With r2SCAN with spin–orbit coupling + Boltzmann transport with a constant mean free path, we obtain for Mo (Im-3m) (r2SCAN structure) (remark: not checked against measurements) a transverse orbital magnetoresistance Δρ/ρ at Bλ = 100 T nm (averaged over three axes) of 0.49 %, a transverse orbital magnetoresistance Δρ/ρ at Bλ = 1000 T nm (averaged over three axes) of 25 %, an orbital contribution to the longitudinal magnetoresistance at Bλ = 100 T nm, averaged over x, y and z of 0.045 % and an orbital contribution to the longitudinal magnetoresistance at Bλ = 1000 T nm, averaged over x, y and z of 1.3 %.
With r2SCAN+rVV10, we obtain for AlMe2Cl adsorbed on a free monolayer of WSe2 (undissociated, 0.66 molecules/nm²) a surface distortion energy of 0.01 eV, an adsorbate strain energy (distortion/interaction analysis) of 0.12 eV, an interaction energy (E_int) of the distorted fragments, adsorbate and surface of -0.70 eV and an Ec^nl contribution to E_ads of -0.34 eV.
With RPBE//rev-vdW-DF2, we obtain for the surface reaction CO₂(a) → CO(a) + O(a) on Ru(0001) at a pre-existing CO coverage of 9.8 nm⁻² (cell cross-section 1.02 nm^2) (remark: not checked against measurements) a reaction energy with each species adsorbed separately of -0.09 eV.
With r2SCAN on r2SCAN+rVV10 geometries, we obtain for the reaction Sr-O + H2O → Sr-OH + H-O of one molecule with one Sr-O bond in a-SrTiO₃ (single typical site, bond length 2.65 Å, first shell of target Sr: 7 O, of leaving O: 1 Ti and 3 Sr, angles to the bond at O: 101°, 116°, 125°) (remark: the same calculation in r2SCAN+rVV10 missed its lab check on reaction energies; a learned potential made the glass; other bonds change too; the search is unsure in glasses with a metal) an overall reaction energy from the free gas molecule and guest-free glass to the product (negative if downhill) of -0.30 eV.
With LDA, we obtain for wurtzite GaN containing 25 at.% scandium relative to total cations ((0001)-oriented film at -3% biaxial strain, single Ga₃₆Sc₁₂N₄₈ special quasirandom structure) (remark: not checked against measurements) a vL along c at constant D of 7.84 km s⁻¹.
Calculations on the etch step (*Ge)2(*GeH)SiH + HCl(g) → (*Ge)2SiHCl + *GeH2 (HCl breaking the Si-Ge dimer bond; Ge in place of three of the site's Si neighbours) on (2×1) Si(100) with H on every dimer atom, one each (1.18 nm^2 surface supercell) with r2SCAN+rVV10 yield a Si-Cl separation at the saddle point (bond formed in the reaction) of 3.09 Å, a Ge-H separation at the saddle point (bond formed in the reaction) of 1.80 Å, a r(Cl-H) at the TS, bond broken of 1.93 Å, a r(Si-Ge) at the TS, bond broken of 2.97 Å and a ν_imag of the transition state (lower bound) of 609 cm⁻¹.
Calculations on the reaction O-H* + MoO2Cl2 → O-MoO2Cl* + HCl (first ligand exchange) on hydroxylated monoclinic-phase HfO₂ (001), bridging OH site density 7.6 per nm² (periodic surface cell, 1.06 nm²) with transition-state theory on r2SCAN+rVV10 (remark: this method missed its lab check on barriers; a lower path may exist) yield a log10 of the rate constant in s⁻¹ from the adsorbed state at 100 °C of -9.6, a log10 of the rate constant in s⁻¹ from the adsorbed state at 200 °C of -4.6, a log10 of the rate constant in s⁻¹ from the adsorbed state at 300 °C of -1.3 and a log10 of the rate constant in s⁻¹ from the adsorbed state at 400 °C of 1.0.
With r²SCAN, we obtain for interstitial Co (Coᵢ) in wurtzite aluminium nitride (P6₃mc, no. 186) a Bader charge on Co for defect charge state q = +3 of 0.86 e, a Bader charge on Co for defect charge state q = +1 of 0.31 e, a Bader charge on Co for defect charge state q = 0 of -0.39 e and a Bader charge on Co for defect charge state q = -1 of -0.98 e.